Computed values

HfZrO4 in P-4m2, +1.5% biaxial strain in the (001) plane by SevenNet-0 (machine-learned potential) -> atomic volume 11.8 Å³ per atom
Sc2GeHfO7 in Cm, +1% biaxial strain in the (001) plane by DFT-r2SCAN -> distance from Ge to its farthest first-shell neighbor 1.797 Å, strain along the (001) plane normal -0.938 %